Calculated properties

- rutile hafnium oxide: LDA (remark: doubtful: it includes the strain energy of another functional's geometry) heat of formation -3.81 eV per atom [observed: HfO2 (monoclinic, P21/c): formation enthalpy -1144.7 kJ/mol (298 K)]
- TiMo2WS8 [P3m1]: PBE+D3(BJ) heat of formation -1.06 eV per atom